First-principles data

| Crystal | Space group | Theory | Result | measured |
|---|---|---|---|---|
| TaTiCo4Al2 | P4/mmm, No. 123 | PBEsol | density 8.701 g cm⁻³; average nearest-neighbor distance ⟨dNN⟩ 2.520 Å; cell parameter a 4.123 Å; c 5.822 Å; mean Ti-site bond distance (CN = 8) 2.517 Å | - |
| NiMg3 | Pm-3m, No. 221 | PBEsol | density 3.167 g cm⁻³; average nearest-neighbor distance ⟨dNN⟩ 2.900 Å; cell parameter a 4.102 Å; mean Mg-site bond distance (CN = 12) 2.900 Å | - |
| Pb2ZrO4 | I4/mmm, No. 139 | HSE06 | density 8.631 g cm⁻³; average nearest-neighbor distance ⟨dNN⟩ 2.159 Å; cell parameter a 4.141 Å; c 12.78 Å; mean Pb-site bond distance (CN = 9) 2.824 Å | - |
| Cu2ZnGaTe4 | Ama2 | r²SCAN | density 5.943 g cm⁻³; average nearest-neighbor distance ⟨dNN⟩ 2.561 Å; cell parameter a 8.439 Å; cell parameter along the b axis 8.522 Å; c 12.01 Å | - |
| Zr6W | R-3, No. 148 | r²SCAN | density 7.884 g cm⁻³; average nearest-neighbor distance ⟨dNN⟩ 2.833 Å; cell parameter a 13.10 Å; c 3.107 Å; mean Zr-site bond distance (CN = 14) 3.287 Å | - |
| Ti3VAu2 | Cm | PBEsol | density 10.27 g cm⁻³; average nearest-neighbor distance ⟨dNN⟩ 2.749 Å; cell parameter a 12.45 Å; cell parameter along the b axis 2.799 Å; c 5.601 Å; ∠(a, c) of the conventional cell 102.7 degrees | - |
| HgS | Pm-3m, No. 221 | r²SCAN | density 9.460 g cm⁻³; average nearest-neighbor distance ⟨dNN⟩ 2.982 Å; cell parameter a 3.444 Å; mean Hg-site bond distance (CN = 8) 2.982 Å | HgS (red, hexagonal, P3121): density 8.17 g/cm³ (298 K) |
| Zn5CrNi2O8 | P4/mmm, No. 123 | r²SCAN | density 6.721 g cm⁻³; average nearest-neighbor distance ⟨dNN⟩ 2.083 Å; cell parameter a 4.279 Å; c 8.424 Å; mean Zn-site bond distance (CN = 6) 2.129 Å | - |